Simulation summary

With rev-vdW-DF2, we obtain for CH<sub>2</sub>NC* on W(110) a nearest surface W distance from adsorbate C of 2.11 Å, a nearest surface W distance from adsorbate N of 2.18 Å, a largest C-N bond length inside the adsorbate of 1.42 Å and an intra-adsorbate C–H bond length of 1.10 Å.